Formula & Case & Method & Remark & Zero-point energy correction to the activation enthalpy from separated reactants (singlet pathway) [kJ/mol] \\
\hline
gas-phase reaction HfCpCl3 + cyclo[CH2SiH2CH2SiH2] → Hf(CH2SiH2CH2SiH2(cyclo[CHCHCHCHCH]))Cl3 & second reactant: a molecular model of a carbosilane ring of two Si; surface modeled: a low-k organosilicate & ωB97X-D3(BJ) & another of the model's groups binds in the highest saddle, which may lie too low & 4.6 \\